We ran r²SCAN+rVV10 on a surface Hf atom (bonded to 6 O, and to Cl of the adsorbate; 1.1 Å below the adsorbate-free surface's top heavy atom) beside reacted HCl (split into Cl (on Hf) and H (on O)) on hydroxylated monoclinic HfO2 (001) facet with 7.6 μ-OH groups per nm² (adsorption density 0.95 nm⁻²) (remark: other products may be lower) and found that its shortest bond length Hf-O is 2.05 Å, its longest bond length Hf-O is 2.25 Å and its bond length Hf-Cl (to the adsorbate) is 2.58 Å.